1. monoclinic HfO2 (space group P21/c), Si on Hf's site next to Si on Hf's site, charge -1, spin 1/2, about C1 symmetry, nucleus: O with 1 Si at 1.70 Å and 2 Hf at 2.11 to 2.15 Å, 1.7 Å from the atom with the most spin: r2SCAN on HSE06 geometries (remark: this charge is never the stable one) ¹⁷O quadrupole coupling constant 2.20 MHz, spin density integrated over the atom's Voronoi cell 0.046 electrons
2. MgO (space group Fm-3m), Nb on Mg's site, charge +1, spin 1, about D4h symmetry, nucleus: O with 1 Nb at 2.11 Å and 5 Mg at 2.12 to 2.15 Å, 2.11 Å from the atom with the most spin, mean of 4 alike: r2SCAN on HSE06 geometries ¹⁷O quadrupole coupling constant 1.13 MHz, spin density integrated over the atom's Voronoi cell 0.059 electrons
3. cubic yttrium oxide, Hf_{Y}–O_{i}, charge 0, spin 1/2, on the Y site with 6 O at a mean 2.28 Å, about C1 symmetry, nucleus: O with 1 Hf at 2.14 Å and 3 Y at 2.22 to 2.34 Å, 2.51 Å from the atom with the most spin: r2SCAN on HSE06 geometries (remark: this charge is never the stable one) ¹⁷O quadrupole coupling constant -1.83 MHz, spin density integrated over the atom's Voronoi cell 0.023 electrons
4. InGaZnO4 (IGZO) (space group P2/m), Li_{Zn}–Zn_{Ga}, Ga and Zn ordered in rows, charge -1, spin 1/2, about C1 symmetry, nucleus: O with 1 Li at 1.95 Å and 3 In at 2.12 to 2.14 Å, 2.81 Å from the atom with the most spin: r2SCAN on HSE06 geometries ¹⁷O quadrupole coupling constant 2.75 MHz, spin density integrated over the atom's Voronoi cell 0.042 electrons
5. monoclinic gallium oxide, point defect C_{i}, charge +1, spin 1/2, about C1 symmetry, nucleus: O with 1 C at 1.34 Å and 2 Ga at 1.93 to 2.05 Å, 1.34 Å from the atom with the most spin: DD-PBE0 on HSE06 geometries (remark: this charge is never the stable one; the sign means little, as η is near 1) ¹⁷O quadrupole coupling constant 7.34 MHz
6. argutite (germanium dioxide), N_{O}–N_{O}, charge 0, spin 1, about C2h symmetry, nucleus: O with 3 Ge at 1.88 to 1.91 Å, 2.68 Å from the atom with the most spin, mean of 4 alike: r2SCAN on HSE06 geometries ¹⁷O quadrupole coupling constant 7.32 MHz, spin density integrated over the atom's Voronoi cell 0.035 electrons
7. ordered Hf0.5Zr0.5O2 (space group Pc), point defect Zn_{Hf}, polar orthorhombic phase, Hf and Zr in alternate (001) planes, charge -1, spin 1/2, about C1 symmetry, nucleus: O with 1 Hf at 2.00 Å, 1 Zr at 2.09 Å and 1 Zn at 2.16 Å, 2.68 Å from the atom with the most spin: HSE06 (remark: this charge is never the stable one; the sign means little, as η is near 1) ¹⁷O quadrupole coupling constant -1.26 MHz, asymmetry parameter η 0.91
8. antiferrodistortive strontium titanate, point defect Os_{Ti}, charge 0, spin 1, about C1 symmetry, nucleus: O with 1 Os at 1.93 Å, 1 Ti at 2.04 Å and 2 Sr at 2.68 Å, 1.93 Å from the atom with the most spin: r2SCAN on HSE06 geometries (remark: some of the distortion may be the host's own) ¹⁷O quadrupole coupling constant -3.21 MHz, spin density integrated over the atom's Voronoi cell 0.183 electrons